First-principles data

Q: What does rev-vdW-DF2 give for the elementary step MoO(CH3)F3* + H* → MoOF3* + CH4* on Mo(110) (remark: this method missed its lab check; only an estimate, as no saddle converged)?
A: The activation barrier from reactants adsorbed at infinite separation is 1.24 eV.

Q: What does optB88-vdW//rev-vdW-DF2 give for the reaction Ru(dmpd)* + O* → Ru* + CH3C(CH2)CHC(CH3)CH2O* on Ru(0001) (dmpd: 2,4-dimethylpentadienyl) (remark: the same calculation in rev-vdW-DF2 missed its lab check; the saddle is only one stage's, and another may be higher; DFT didn't follow the whole path; the saddle is mainly another motion than the bond's breaking)?
A: The activation barrier from reactants adsorbed at infinite separation is 2.40 eV.